Compound  Symmetry  Functional  Calculated band gap Eg [eV]
AlGa3Sb4  P-43m  PBE  0.32